Simulation summary

Ag4 V1 [#12] by HSE12s → DOS near E_F (about ±0.4 eV) 0.292 states/eV per atom, largest local spin magnetic moment μ_spin 2.732 μ_B
CaY2Au2AgIn3 [Ima2] by DFT-r2SCAN → DOS near E_F (about ±0.4 eV) 0.432 states/eV per atom, total energy with respect to the Amm2-ordered phase -4.614 meV atom⁻¹
As1 C1 Nb1 Zr1 [#164], P-3m1 chemical order, 15% hetero-pairs by r2SCAN-L → DOS near E_F (about ±0.4 eV) 0.369 states/eV per atom
Nb3AlN2 [P63/mmc] by HSEsol → DOS near E_F (about ±0.4 eV) 0.465 states/eV per atom, G_VRH 112.6 GPa, VRH Young's modulus 291.9 GPa, C11 364.1 GPa, C12 194.9 GPa, C13 160.6 GPa
C7 Ge8 Si1 [#156], pressurized to 0.5 GPa by LAK → DOS near E_F (about ±0.4 eV) 0.222 states/eV per atom
Al3 Co1 Cu8 Ti4 [#123], pressurized to 12 GPa by DFT-PBEsol → DOS near E_F (about ±0.4 eV) 0.772 states/eV per atom, near-E_F spin polarization -11.16 %, largest local spin magnetic moment μ_spin 1.167 μ_B
Ag2 Si2 U1 [#139] by DFT-r2SCAN → DOS near E_F (about ±0.4 eV) 0.568 states/eV per atom, largest local spin magnetic moment μ_spin 2.517 μ_B
Ti3ZrBi2P2 [P-3m1], P3m1 order with 4% unlike pairs by r2SCAN+SOC (remark: doubtful: a label or description may not fit the structure that was computed) → DOS near E_F (about ±0.4 eV) 0.492 states/eV per atom
Au2 Nb3 V1 [#2] by DFT (LDA) → DOS near E_F (about ±0.4 eV) 0.744 states/eV per atom
trigonal Cr5S6 by OFR2 (remark: not the ground state) → DOS near E_F (about ±0.4 eV) 0.458 states/eV per atom, near-E_F spin polarization 44.86 %, largest local spin magnetic moment μ_spin 3.558 μ_B; vs measured: ordered moment 2.75 μB (for Cr, 4.2 K, Cr IV site)
C3 Ge10 Pb1 [#44] by GFN1-xTB (tight binding) → DOS near E_F (about ±0.4 eV) 0.269 states/eV per atom
As1 Au1 Zn1 [#111] by DFT-r2SCAN (remark: doubtful) → DOS near E_F (about ±0.4 eV) 0.314 states/eV per atom, total energy with respect to the F-43m-ordered phase 28.45 meV atom⁻¹
O4 Ti1 W1 [#109], +0.8% biaxial strain parallel to (001) by DFT-PBEsol (remark: doubtful: the average over energy may be far from the value at the Fermi level itself, and can even change the other way) → DOS near E_F (about ±0.4 eV) 0.506 states/eV per atom
Ti6W5Rh [Immm] by MS0 → DOS near E_F (about ±0.4 eV) 1.191 states/eV per atom
CuSbF6 [P-31c] by r2SCAN+D3(BJ) → DOS near E_F (about ±0.4 eV) 0.537 states/eV per atom, energy difference ΔE with respect to the P3m1 phase -40.89 meV atom⁻¹
V2Pd2GeSi [Pmc21], on the lattice of Ta2Pd2GeSi by HSEsol → DOS near E_F (about ±0.4 eV) 0.410 states/eV per atom, near-E_F spin polarization -8.05 %, largest local spin magnetic moment μ_spin 1.985 μ_B
N6 Sr3 W2 [#139] by DFT-PBEsol → DOS near E_F (about ±0.4 eV) 0.118 states/eV per atom
EuCd [Pnma] by DFT-r2SCAN → DOS near E_F (about ±0.4 eV) 2.588 states/eV per atom, near-E_F spin polarization 74.06 %, G_VRH 11.05 GPa, VRH Young's modulus 29.25 GPa, largest local spin magnetic moment μ_spin 7.097 μ_B, polycrystalline Poisson's ratio ν (Hill average) 0.323
Cu1 N2 Ti1 [#62] by DFT-r2SCAN → DOS near E_F (about ±0.4 eV) 0.251 states/eV per atom
Ga9 Mn3 Y1 [#12] by DFT-HSE06 → DOS near E_F (about ±0.4 eV) 0.307 states/eV per atom, near-E_F spin polarization -23.25 %, largest local spin magnetic moment μ_spin 3.529 μ_B
Hf3 Se7 Te1 Ti1 [#156], with the lattice vectors of Hf3ZrSe7Te by TM → DOS near E_F (about ±0.4 eV) 0.231 states/eV per atom
Co8 Ga4 Nb1 Ta3 [#221], AFM stacking of FM (001) layers by DFT-r2SCAN (remark: doubtful: the cells may differ in a second way, such as a distortion that only some of them made, so their differences needn't come from the stated change) → DOS near E_F (about ±0.4 eV) 0.454 states/eV per atom
Hf1 N5 Sc5 [#12], pressurized to 9 GPa by DFT-r2SCAN → DOS near E_F (about ±0.4 eV) 0.265 states/eV per atom
ordered Sc4.5Al1.5N [#164], pressurized to 16 GPa by TM (remark: doubtful: the average over energy may be far from the value at the Fermi level itself, and can even change the other way) → DOS near E_F (about ±0.4 eV) 0.688 states/eV per atom